Computed values

Formula, Case, Functional, Remark, Result
a-Al2O3 with an OH site density of 7.2 sites/nm², "reaction CF3C2H4SH → C3H4F3S* + H* (by S-H scission), surface cell area 1.11 nm², p = 10 Pa", transition-state theory on rev-vdW-DF2//r2SCAN+rVV10, this method missed its lab check on sticking probabilities; a lower path may exist; one patch of a glass that a learned potential made; the slab has a lower form; with estimated vibrations, log10[k(250 °C)/s⁻¹] for the adsorbed precursor state reacting 4.1
a-SiO2 with an OH site density of 4.1 sites/nm², "reaction O-[C4H12NSi]* + RuCp2 → O-Ru(C5H5)* + [C4H12NSi]C5H5 (RuCp2 = bis(cyclopentadienyl)ruthenium) at a full inhibitor layer of bis(dimethylamino)dimethylsilane (bound by SiMe2(NMe2)2 + H* → SiC4H12N* + C2H7N; 2.1 per nm²), surface cell area 1.45 nm², p = 10 Pa", transition-state theory on rev-vdW-DF2//r2SCAN+rVV10, "not checked against measurements; a higher saddle may lie on the way; from a constrained structure, not a true saddle; one patch of a glass that a learned potential made; the slab has a lower form; with estimated vibrations", log10[k(250 °C)/s⁻¹] for the adsorbed precursor state reacting -28.8
a-HfO2 with an OH site density of 6.7 sites/nm², "reaction HexSH → C6H13S* + H* (by S-H scission; HexSH = hexanethiol), surface cell area 1.19 nm², p = 10 Pa", transition-state theory on ωB97M-V//r2SCAN+rVV10, r2SCAN+rVV10 missed its lab check on sticking probabilities; one patch of a glass that a learned potential made; other bonds change too; with estimated vibrations, log10[k(250 °C)/s⁻¹] for the adsorbed precursor state reacting 7.5
amorphous Si3N4 surface with 4.3 NH2 nm⁻² and 4.3 NH nm⁻², "reaction N-H* + WF6 → N-WF5* + HF at a full inhibitor layer of acetylacetone (enol) (bound by Hacac + NH2* → C5H7O2* + NH3; 3.4 per nm²), surface cell area 1.16 nm², p = 10 Pa", transition-state theory on HSE06-D3(BJ)//r2SCAN+rVV10, "not checked against measurements; a structure isn't fully relaxed; from a constrained structure, not a true saddle; its edge-sharing tetrahedra may be unusually reactive; one patch of a glass that a learned potential made; the slab has a lower form; with estimated vibrations", log10[k(400 °C)/s⁻¹] for the adsorbed precursor state reacting -16.5
clean W(110), "reaction HfCp(NMe2)3 → Hf(C5H5)(NMe2)2* + NMe2* (HfCp(NMe2)3 = (cyclopentadienyl)tris(dimethylamido)hafnium) at a full inhibitor layer of butanoic acid (bound by nPrCOOH → C4H7O* + O* + ½ H2; 4.0 per nm²), surface cell area 1.48 nm², p = 10 Pa", transition-state theory on optB88-vdW//r2SCAN+rVV10, "not checked against measurements; from a constrained structure, not a true saddle; with estimated vibrations", log10[k(250 °C)/s⁻¹] for the adsorbed precursor state reacting -23.9
clean Ru(0001), "reaction Ru(PhEt)(Et-chd) → Ru(PhEt)* + Et-chd* (Ru(PhEt)(Et-chd) = (1-ethyl-1,4-cyclohexadiene)(ethylbenzene)ruthenium) at a full inhibitor layer of aniline (bound by aniline → C6H6N* + ½ H2; 1.9 per nm²), surface cell area 1.57 nm², p = 10 Pa", transition-state theory on optB88-vdW//r2SCAN+rVV10, "not checked against measurements; an unconfirmed saddle; the inhibitors move aside, over an unknown barrier; with estimated vibrations", log10[k(250 °C)/s⁻¹] for the adsorbed precursor state reacting -5.6